DFT results

With r2SCAN, we obtain for LiRh2Si2 [P4/mbm, #127] (face: (2 1 1), rich: Si) a surface energy of the most stable (211) termination in the Si-rich limit of 1.21 J/m2.